When a 4-layer stack of InSe in AbbA BccB CaaC AbbA stacking (planes listed from the bottom, A/B/C for anions, doped via symmetric top and back gates, Fermi-Dirac smearing of 300 K, atomic coordinates frozen) is calculated with DFT (LDA) (remark: not checked against measurements; rough if the carriers fill a light pocket), the Fermi level measured upward from the valence band edge for a 2D hole concentration of 3×10¹³ cm⁻² is 9 meV, the Fermi level measured upward from the valence band edge for a 2D hole concentration of 1×10¹³ cm⁻² is 45 meV, the Fermi level measured upward from the valence band edge for a 2D hole concentration of 0.3×10¹³ cm⁻² is 79 meV, the Fermi level (CBM set to zero) when doped with 0.3×10¹³ electrons per square centimetre is 78 meV, the Fermi level (CBM set to zero) when doped with 1×10¹³ electrons per square centimetre is 162 meV and the Fermi level (CBM set to zero) when doped with 3×10¹³ electrons per square centimetre is 429 meV. We ran r2SCAN+rVV10 on a 4-layer stack of H-MoTe2 in AbA BcB CaC AbA stacking (planes listed from the bottom, A/B/C for anions, doped via symmetric top and back gates, Fermi-Dirac smearing of 300 K, atomic coordinates frozen) (remark: not checked against measurements; rough if the carriers fill a light pocket) and found that its Fermi level measured upward from the valence band edge for a 2D hole concentration of 3×10¹³ cm⁻² is -1 meV, its Fermi level measured upward from the valence band edge for a 2D hole concentration of 1×10¹³ cm⁻² is 24 meV, its Fermi level measured upward from the valence band edge for a 2D hole concentration of 0.3×10¹³ cm⁻² is 58 meV, its Fermi level (CBM set to zero) when doped with 0.3×10¹³ electrons per square centimetre is -82 meV, its Fermi level (CBM set to zero) when doped with 1×10¹³ electrons per square centimetre is -49 meV and its Fermi level (CBM set to zero) when doped with 3×10¹³ electrons per square centimetre is -14 meV. We ran r2SCAN+rVV10 on 3L MoSe2 (AbA/BcB/AbA) (planes listed from the bottom, A/B/C for anions, doped via symmetric top and back gates, Fermi-Dirac smearing of 300 K, atomic coordinates frozen) (remark: not checked against measurements; rough if the carriers fill a light pocket) and found that its Fermi level measured upward from the valence band edge for a 2D hole concentration of 3×10¹³ cm⁻² is -67 meV, its Fermi level measured upward from the valence band edge for a 2D hole concentration of 1×10¹³ cm⁻² is -8 meV, its Fermi level measured upward from the valence band edge for a 2D hole concentration of 0.3×10¹³ cm⁻² is 31 meV, its Fermi level (CBM set to zero) when doped with 0.3×10¹³ electrons per square centimetre is -74 meV, its Fermi level (CBM set to zero) when doped with 1×10¹³ electrons per square centimetre is -42 meV and its Fermi level (CBM set to zero) when doped with 3×10¹³ electrons per square centimetre is -12 meV. We ran r2SCAN+rVV10 on 2L SnSe2 with antiparallel AbC-AcB stacking order (planes listed from the bottom, A/B/C for anions, doped via symmetric top and back gates, Fermi-Dirac smearing of 300 K, atomic coordinates frozen) (remark: not checked against measurements; rough if the carriers fill a light pocket) and found that its Fermi level measured upward from the valence band edge for a 2D hole concentration of 3×10¹³ cm⁻² is 0 meV, its Fermi level measured upward from the valence band edge for a 2D hole concentration of 1×10¹³ cm⁻² is 36 meV, its Fermi level measured upward from the valence band edge for a 2D hole concentration of 0.3×10¹³ cm⁻² is 70 meV, its Fermi level (CBM set to zero) when doped with 0.3×10¹³ electrons per square centimetre is -35 meV, its Fermi level (CBM set to zero) when doped with 1×10¹³ electrons per square centimetre is 6 meV and its Fermi level (CBM set to zero) when doped with 3×10¹³ electrons per square centimetre is 65 meV. When a 4-layer stack of BN in Ab Bc Ab Bc stacking (planes listed from the bottom, A/B/C for anions, doped via symmetric top and back gates, Fermi-Dirac smearing of 300 K, atomic coordinates frozen) is calculated with r2SCAN+rVV10 (remark: not checked against measurements; rough if the carriers fill a light pocket), the Fermi level measured upward from the valence band edge for a 2D hole concentration of 3×10¹³ cm⁻² is 1 meV, the Fermi level measured upward from the valence band edge for a 2D hole concentration of 1×10¹³ cm⁻² is 36 meV and the Fermi level measured upward from the valence band edge for a 2D hole concentration of 0.3×10¹³ cm⁻² is 67 meV.